DFT results

Compound	Space group	Method	Remark	ΔE_mix vs. Pm Ge4SSe3 and Pm Ge4STe3 [meV per atom]
ordered GeS0.25Te0.5Se0.25	Pm, #6	r²SCAN+rVV10	doubtful: the cell and its end members may not have kept one structure	13.26
Ge4STeSe2	Pm	rVV10	doubtful: the cell and its end members may not have kept one structure	16.96